We ran PBEsol on neutral antisite magnesium on the indium sublattice (site 1 of 3) in Mg₄AgIn₅ [P4/mmm] (40-atom cell) and found that its density of states within about 0.4 eV of the Fermi level is 0.389 states/eV per atom.
When Ru substituting for Co (site 3 of 4) in Rh3Co4 [R3m] (25% Ru) is calculated with r2SCAN, the density of states within about 0.4 eV of the Fermi level is 1.155 states/eV per atom, the spin polarisation near the Fermi level is -23.15 % and the largest spin moment on one atom is 2.187 μB.
When yttrium-site gadolinium in YCu₂O₄ [I4₁/a] (1 in 4) is calculated with r2SCAN, the density of states within about 0.4 eV of the Fermi level is 0.230 states/eV per atom, the spin polarisation near the Fermi level is 88.35 %, the net spin moment of the cell is 11 μB and the largest spin moment on one atom is 6.954 μB.
When barium-site scandium in cubic perovskite BaMoO₃ [Pm3̄m] (14.3% Sc) is calculated with r2SCAN (remark: doubtful: the cell's symmetry or starting geometry may have kept it from a lower structure), the density of states within about 0.4 eV of the Fermi level is 0.494 states/eV per atom.
When tantalum-site titanium in 1T-tantalum disulfide [P3̄m1] (1 in 9) is calculated with HSE06+D3(BJ), the density of states within about 0.4 eV of the Fermi level is 0.342 states/eV per atom.
When neutral antisite aluminum on the titanium sublattice in Ti₂NbRu₆Al₃ [C2/m] (24-atom cell) is calculated with HSE12, the density of states within about 0.4 eV of the Fermi level is 0.333 states/eV per atom.
We ran PBEsol on a neutral Si vacancy in Zr6FeSi2 [P31m] (27-atom cell) and found that its density of states within about 0.4 eV of the Fermi level is 1.070 states/eV per atom.
We ran HSE12s on a neutral Au vacancy in La2Au2Al [P4/mbm] (30-atom cell) and found that its density of states within about 0.4 eV of the Fermi level is 0.648 states/eV per atom.
When V₆Mo₅In [Immm] is calculated with PBEsol, the density of states within about 0.4 eV of the Fermi level is 0.802 states/eV per atom, the shear modulus (Hill average) is 73.03 GPa, the Young's modulus (Hill average) is 197.3 GPa, the highest zone-centre vibration of the computed cell is 307.4 cm⁻¹, the Poisson's ratio (Hill average) is 0.351 and the longitudinal speed of sound in a polycrystal is 6.062 km/s.
When yttrium-site silver in AlB2-type yttrium diboride [P6/mmm] (1 in 8) is calculated with r2SCAN, the density of states within about 0.4 eV of the Fermi level is 0.233 states/eV per atom.
When HfZr₅AlAs₂ [Amm2] is calculated with LAK, the density of states within about 0.4 eV of the Fermi level is 0.373 states/eV per atom.
We ran r2SCAN on zirconium-site titanium in ZrTaO₄ [P1̄] (1 in 6) (remark: doubtful) and found that its density of states within about 0.4 eV of the Fermi level is 0.367 states/eV per atom, its net spin moment of the cell is 0.630 μB and its largest spin moment on one atom is 0.918 μB.
We ran HSE06 on a neutral Ag-on-Cu antisite in Ag2CuAl2 [R3m] (35-atom cell) and found that its density of states within about 0.4 eV of the Fermi level is 0.248 states/eV per atom.
We ran rev-vdW-DF2 on TaNbAgF₁₂ [P1] and found that its density of states within about 0.4 eV of the Fermi level is 0.212 states/eV per atom and its energy of mixing from Ta2AgF12 and Nb2AgF12 in the P-1 structure is -0.070 meV/atom.
We ran HSE06 on Ga₇AlN₅As₃ [P1] and found that its density of states within about 0.4 eV of the Fermi level is 0.054 states/eV per atom.
When hafnium-site gold in dihafnium sulfide [P6₃/mmc] (1 in 16) is calculated with HSE06, the density of states within about 0.4 eV of the Fermi level is 0.230 states/eV per atom.